Simulation summary

Q: What does r2SCAN with HSE06's shift give for amorphous Ge40Sb12Se48 (remark: a learned potential made the glass)?
A: The refractive index at 1550 nm is 3.666.